Calculated properties

* hydroxylated (-111) surface of monoclinic HfO2 with 2.3 terminal and 2.3 bridging OH groups per nm², O atom (in C8H19HfO3; bonded to C and Hf) of the adsorbed product of the step O-Hf(OtBu)3* + H2O → O-Hf(OH)(OtBu)2* + tBuOH (earlier: Hf(OtBu)4 binds at O-H and loses OtBu as tBuOH), coverage 0.76 per nm²: r²SCAN+rVV10 (remark: the product may have lower forms) r(O-C) 1.42 angstrom, r(O-Hf) 1.94 angstrom, height above the topmost non-hydrogen atom of the adsorbate-free surface 2.6 angstrom